First-principles data

When In₃Ta₂O₆ (C2/m) is calculated with r2SCAN+rVV10, the least plasma energy over polarisations is 0.37 eV, the ratio of the second-greatest to the greatest of the three principal plasma energies is 0.97, the share of sunlight that a flat surface absorbs is 39 %, the transmittance of daylight through a film 10 nm thick is 77 %, the plasmonic quality −ε1/ε2 at 633 nm is 1.49 and the reflectance at 633 nm is 60 %. We ran r2SCAN+rVV10 on the (001) surface of KSrLa3Te10 (I4mm) and found that its surface energy is 0.33 J/m².